Simulation summary

Mg2MnN3 (space group Cmc21) / r2SCAN meta-GGA / average net Bader charge per Mg atom 1.71 e / average net Bader charge per Mn atom 1.64 e / average net Bader charge per N atom -1.69 e
trigonal Mg2Hf4CN (space group #164) / r2SCAN meta-GGA / interband contribution to ε_2 at 3 eV 9.9 / interband contribution to ε_2 at 5 eV 7.7
monoclinic CF4 (space group #15) / r2SCAN+rVV10 / bulk modulus 10 GPa
monoclinic Y6AsP3Se2 (space group #12) / r2SCAN meta-GGA / cell volume per atom 23.5 Å3/atom
TaV2Ir (space group P42/mmc), 193Ir Mössbauer spectrum / r2SCAN meta-GGA / iridium isomer shift referenced to metallic iridium 2.01 mm/s
tetragonal YNb2Ru2 (space group #139) / r2SCAN meta-GGA / plasma frequency ω_p 3.56 eV / rms band velocity at the Fermi level 4.01 ×10⁵ m/s / product of electrical resistivity ρ and carrier mean free path λ 16.2 ×10⁻¹⁶ Ω m² / ω_p,min 3.48 eV / max. plasma freq. 3.60 eV / electrical resistivity times electron mean free path (ρ·λ) for transport along the best axis 16.1 ×10⁻¹⁶ Ω m²
monoclinic K3CuZn2F9 (space group #12) / r2SCAN+U / energy above the convex hull 7 meV/atom / mass per unit volume 4.04 g/cm³
Pd5In2Bi (space group I4/mmm) / r2SCAN meta-GGA / interband contribution to ε_2 at 3 eV 9.3 / interband contribution to ε_2 at 5 eV 7.6
orthorhombic SrAgBeF5 (space group #63) / r2SCAN+SOC / r2SCAN gap with SOC 2.83 eV
orthorhombic La3Si5 (space group #63) / r2SCAN meta-GGA / avg. Im ε_inter for λ from 800 to 2500 nm 32
La8GaAl2 (space group C2/m) / r2SCAN meta-GGA / cell volume per atom 31.4 Å3/atom
tetragonal Ag6GaSb (space group #123) / r2SCAN meta-GGA / formation energy from the elements 0.04 eV/atom
tetragonal Y4RuRh (space group #141) / r2SCAN meta-GGA / density of electronic states at ε_F 0.59 per eV per atom
cubic AgRh2S4 (space group #227) / r2SCAN meta-GGA / cell volume per atom 18.3 Å3/atom
tetragonal Tl2CdSnSe4 (space group #121) / r2SCAN+rVV10 / electron effective mass in the ab plane 0.45 m_e / effective electron mass in the c direction 0.71 m_e
triclinic Pd5Cu2Ag2 (space group #2) / r2SCAN meta-GGA / cell volume per atom 14.7 Å3/atom
Li4MnNp3Se8 (space group R-3m) / r2SCAN meta-GGA / cell volume per atom 23.2 Å3/atom
triclinic V4O5F7 (space group #1) / r2SCAN+U shifted to the HSE06 gap / computed absorption onset relative to the band gap 0.18 eV / direct optical absorption onset E_onset at 10 μm⁻¹ 3.34 eV / direct absorption coefficient at 589 nm 0.00 per μm / limiting efficiency of a 0.5-micrometre-thick solar cell based on the direct absorption spectrum 6.8 %
LaYIn6 (space group P-6m2) / r2SCAN meta-GGA / La-5d N(E_F) per eV per La atom 0.44 / La-4f N(E_F) per eV per La atom 0.11 / Y-4d N(E_F) per eV per Y atom 0.52 / In-5s N(E_F) per eV per In atom 0.052 / In-5p N(E_F) per eV per In atom 0.23
Ba3SrCo4O12 (space group Pmm2) / HSE06 hybrid DFT / computed bandgap 2.80 eV
tetragonal Sc5Pd2As (space group #140) / r2SCAN meta-GGA / Sc-3d N(E_F) per eV per Sc atom 0.83 / Pd-4d N(E_F) per eV per Pd atom 0.11 / As-4s N(E_F) per eV per As atom 0.018 / As-4p N(E_F) per eV per As atom 0.085
monoclinic Rb2Li2HfS4 (space group #12) / r2SCAN meta-GGA / average Bader volume of Rb 27.0 Å^3 / average Bader volume of Li 3.3 Å^3 / average Bader volume of Hf 12.7 Å^3 / average Bader volume of S 32.6 Å^3
tetragonal BaCuZnGe2 (space group #119) / r2SCAN meta-GGA / real part of the relative permittivity at 633 nm 5.5 / optical dielectric constant (imaginary part, 633 nm) 17
La2RuRhP2O2 (space group P-4m2) / r2SCAN meta-GGA / computed bandgap 0.00 eV
rhombohedral GaCr3VSe8 (space group #160) / r2SCAN+SOC / magnetocrystalline anisotropy constant 0.22 MJ/m³ / magnetocrystalline anisotropy (MCA) 0.097 meV per magnetic atom / anisotropy field 1.3 T / hardness parameter κ 1.27 / theoretical (BH)_max 34 kJ/m³ / spin-only saturation magnetization μ₀M_s 0.42 T
tetragonal La4ThP5 (space group #87) / r2SCAN+rVV10 / interband contribution to ε_2 at 3 eV 7.5 / interband contribution to ε_2 at 5 eV 6.9
orthorhombic BaAg2CrS4 (space group #23) / r2SCAN meta-GGA / B/G 2.75 / longitudinal wave velocity 3.67 km s⁻¹ / sound velocity v_T (shear mode) 1.82 km s⁻¹ / average sound velocity 2.04 km s⁻¹ / Debye temperature 212 K / minimum lattice contribution to the thermal conductivity 0.50 W m⁻¹ K⁻¹
trigonal KZnAsCl6 (space group #149) / r2SCAN+rVV10 shifted to the HSE06 gap / ordinary index n_o at 589 nm (E ⊥ c) 2.02 / refractive index along the c axis at 589 nm 1.97
rhombohedral Ac2SI2 (space group #166) / r2SCAN+rVV10 / number of electrons in occupied 6d states per Ac atom 2.1 / number of electrons in occupied 5f states per Ac atom 0.3 / occupied Ac 5f band centre relative to E_F -3.94 eV / number of electrons in occupied 3p states per S atom 4.4 / occupied S 3p band centre relative to E_F -5.12 eV / number of electrons in occupied 5p states per I atom 5.1
orthorhombic BaZnSi2 (space group #62) / r2SCAN meta-GGA / average Bader volume of Ba 25.7 Å^3 / average Bader volume of Zn 17.6 Å^3 / average Bader volume of Si 23.5 Å^3
tetragonal NiRh3 (space group #139) / r2SCAN meta-GGA / density of electronic states at ε_F 1.05 per eV per atom
orthorhombic CsGdCdO3 (space group #63) / r2SCAN meta-GGA / cell volume per atom 20.7 Å3/atom